DFT results

## SnPbS₃ in C2/m
SevenNet-l3i5 (machine-learned potential) results
lowest optical phonon frequency at Γ (imaginary shown as negative): -49.16 cm-1